| crystal | system | method | remark | shortest W–W bond length [Å] | longest W–W bond length [Å] | d(W–O_ads) [Å] |
|---|---|---|---|---|---|---|
| bare W(110) surface | surface W atom (bonded to 10 W, and to O of the adsorbate; level with the adsorbate-free surface's top heavy atom; one of 2 alike) beside reacted CO2 (split into CO (on W) and O (on W)), surface coverage 0.88 nm⁻² | r²SCAN+rVV10 | other products may be lower | 2.67 | 3.17 | 2.04 |